Calculated properties

| crystal | space group | functional | remark | ΔEf [eV/atom] |
|---|---|---|---|---|
| Cr3O | P-31c | PBE | doubtful: it includes the strain energy of another functional's geometry | -0.37 |